First-principles data

- Er(ClO4)3·H2O (P-1): r2SCAN (remark: 4f levels left out) computed logarithmic volume derivative of the minimum direct bandgap -1.68 eV, bulk modulus B 20.4 GPa
- ZnPtF6 (P-31c): r2SCAN computed logarithmic volume derivative of the minimum direct bandgap -2.32 eV, bulk modulus B 51.0 GPa